Computed values

Calculations on the recoil ejection of Cl from the surface of originally bare monoclinic ZrO₂(1̄11) on which O has been replaced by 2 Cl at 0.8 per nm² (PKA: Cl with 2 Cl–Zr bonds to the surface, depth from topmost atom: 0.16 Å, E_PKA = 6.208 eV, direction: outward normal, cell: 1.33 nm², temperature: 0 K, one trajectory) with r2SCAN molecular dynamics yield a spin moment inside the atomic spheres of the chlorine at 9.18 fs of 0.00 Bohr magnetons, a spin moment inside the atomic spheres of the chlorine at 19.38 fs of 0.00 Bohr magnetons, a spin moment inside the atomic spheres of the chlorine at 28.8 fs of 0.00 Bohr magnetons, a spin moment inside the atomic spheres of the chlorine at 41.38 fs of 0.00 Bohr magnetons, a spin moment inside the atomic spheres of the chlorine at 55.44 fs of 0.00 Bohr magnetons and a spin moment inside the atomic spheres of the chlorine at 68.3 fs of 0.00 Bohr magnetons.